First-principles data

Calculations on CeMgTl in #189 with r2SCAN meta-GGA (remark: metallic, and in good metals electrons carry most of the heat) yield a Pugh ratio (K/G) of 1.40, a vl of 3.68 km s⁻¹, a transverse speed of sound of 2.23 km s⁻¹, an average elastic wave velocity vm of 2.46 km s⁻¹, a θD of 242 K and a theoretical minimum κL of 0.49 W/mK.